Calculated properties

At the scalar-relativistic r2SCAN level, a pair of neutral Ne and Pd atoms in vacuum (lowest electronic state identified) shows a HOMO level at 0.2 Å separation of -4.87 eV, a HOMO level at 0.25 Å separation of -4.13 eV, a HOMO level at 0.3 Å separation of -4.17 eV, a HOMO level at 0.35 Å separation of -4.38 eV, a HOMO level at 0.4 Å separation of -4.79 eV and a HOMO level at 0.45 Å separation of -6.52 eV.

According to optB88-vdW on rev-vdW-DF2 geometries, an ordered monolayer of the phosphonic acid C12H11O3P (R-PO(OH)2 → RPO3H* + ½ H2, R = biphenyl-4-yl) on bare Cu(111) surface (remark: not checked against measurements; a small difference, which magnifies errors) has a ΔE_rxn per additional molecule for a coverage change from 3.64 to 4.55 nm⁻² (exothermic if negative) of -2.0 eV and a ΔE_rxn per additional molecule for a coverage change from 4.55 to 5.21 nm⁻² (exothermic if negative) of 2.7 eV.

According to PBE0-D3(BJ)/SMD//B3LYP-D4 with 12 explicit outer waters, the formation of [Co(N2H4)(H2O)5]²⁺ from [Co(H2O)6]²⁺ and N2H4 in aqueous solution with release of H2O (ligand, in any protonation state: hydrazine) (remark: the same calculation in ωB97M-V/SMD missed its lab check; the method's mean absolute error on like measurements is 2.2 log units) has a log K for binding at 25 °C of 3.4.

According to DFT-HSE06, V_O defect in amorphous In-Ga oxide, In/Ga = 3/1 (mean over 3 sites with 3 In around the O site, Fermi level at the conduction band minimum, against ½O2) (remark: a learned potential made the glass; not checked against measurements; some of its traps are shallow in r2SCAN, and may ionise in a larger cell) has an energy required to form the defect in charge state 0 of 3.22 eV.